At the DFT-HSE06 level, hexagonal Ge2Bi2Te5 (P-3m1) shows a theoretical min. direct gap of 1.075 eV.
At the DFT-PBEsol level, Na2TeF6 (P-31m) shows a cell volume per atom of 14.7 A^3/atom.
At the BEEF-vdW level, BaSnZnSb2 (Cmc21, No. 36) shows an enthalpy of formation of -0.46 eV/atom.
According to optPBE-vdW, KNaBa2Br6 (R3, No. 146) ((0001)-plane biaxial strain: +0.75%) has a theoretical energy band gap of 4.36 eV.